bare monoclinic HfO2(001), F atom (bonded to 2 Hf of the surface) of reacted BF3 (split into BF2 (on Hf and O) and F (on Hf)), coverage 0.95 per nm²; HSE06 ΔSCF on r2SCAN+rVV10 geometries (remark: its lab check passed, but had no case like this; the surface is metastable, as it has a lower form; other products may be lower); BE(F 1s) relative to E_vac of the surface prior to adsorption (single-line experimental calibration) 690.44 eV